Computed values

## zinc-blende BP (F-43m), P vacancy
r2SCAN with HSE06 band edges results
remark: further charges may be stable
no. of unpaired electrons for defect charge +1: 0.00
no. of unpaired electrons for defect charge -1: 0.00
no. of unpaired electrons for defect charge -2: 1

## Ca2SiSe4 (Pnma), interstitial Se
r2SCAN+rVV10 with HSE06 band edges results
no. of unpaired electrons for defect charge +2: 0.00
no. of unpaired electrons for defect charge +1: 1
no. of unpaired electrons for defect charge 0: 0.00
no. of unpaired electrons for defect charge -2: 0.00

## scheelite-type LuVO4, Mo incorporated on the vanadium sublattice (Mo_{V})
r2SCAN with HSE06 band edges results
remark: further charges may be stable; Its formation energy is below zero at every Fermi level, so either the crystal takes up this defect in bulk, or a competing phase that would limit it isn't listed
no. of unpaired electrons for defect charge +1: 0.00
no. of unpaired electrons for defect charge 0: 1

## NaPO3 (P-1, no. 2), O self-interstitial (O_{i})
r2SCAN with HSE06 band edges results
no. of unpaired electrons for defect charge +1: 1
no. of unpaired electrons for defect charge 0: 0.00
no. of unpaired electrons for defect charge -1: 1
no. of unpaired electrons for defect charge -2: 0.00

## Li4Ca2MgSi2N6 (C2/m, no. 12), vacant N site (VN), Wyckoff 8j, x = 0.18, y = 0.14, z = 0.25
r2SCAN with HSE06 band edges results
remark: further charges may be stable
no. of unpaired electrons for defect charge +3: 0.00
no. of unpaired electrons for defect charge +2: 1
no. of unpaired electrons for defect charge +1: 0.00
no. of unpaired electrons for defect charge 0: 1
no. of unpaired electrons for defect charge -1: 0.00
no. of unpaired electrons for defect charge -3: 0.00

## MgS (R3m, no. 160), vacant S site (VS), Wyckoff site 3a, x = 0, y = 0, z = 0.31
r2SCAN with HSE06 band edges results
no. of unpaired electrons for defect charge +2: 0.00
no. of unpaired electrons for defect charge +1: 1
no. of unpaired electrons for defect charge 0: 0.00
no. of unpaired electrons for defect charge -1: 1

## Bi2TeO6 (P2_1/c, no. 14), O self-interstitial (O_{i})
r2SCAN with HSE06 band edges results
no. of unpaired electrons for defect charge +2: 0.00
no. of unpaired electrons for defect charge +1: 1
no. of unpaired electrons for defect charge 0: 0.00
no. of unpaired electrons for defect charge -2: 0.00

## Ca6HfO8 (Fm-3m, no. 225), N incorporated on the O sublattice (NO), reduced coordinates (0.22, 0, 0), position 24e
r2SCAN with HSE06 band edges results
no. of unpaired electrons for defect charge +3: 0.00
no. of unpaired electrons for defect charge +2: 1
no. of unpaired electrons for defect charge +1: 2
no. of unpaired electrons for defect charge 0: 1
no. of unpaired electrons for defect charge -1: 0.00

## Mg2CdZn2Te5 (I-4m2, no. 119), Co incorporated on the Mg sublattice (CoMg)
r2SCAN+rVV10 with HSE06 band edges results
no. of unpaired electrons for defect charge 0: 3
no. of unpaired electrons for defect charge -1: 2

## Cu2CdGeTe4 (I-42m, no. 121), Sb incorporated on the Ge sublattice (SbGe)
r2SCAN+rVV10 with HSE06 band edges results
no. of unpaired electrons for defect charge +1: 0.00
no. of unpaired electrons for defect charge 0: 1

## insoluble anhydrite (CaSO4), O self-interstitial (O_{i})
r2SCAN with HSE06 band edges results
no. of unpaired electrons for defect charge +1: 1
no. of unpaired electrons for defect charge 0: 0.00
no. of unpaired electrons for defect charge -1: 1
no. of unpaired electrons for defect charge -2: 0.00

## CsCdP3O9 (Pnma, no. 62), antisite Cs on the Cd sublattice (CsCd)
r2SCAN with HSE06 band edges results
remark: further charges may be stable
no. of unpaired electrons for defect charge 0: 1
no. of unpaired electrons for defect charge -1: 0.00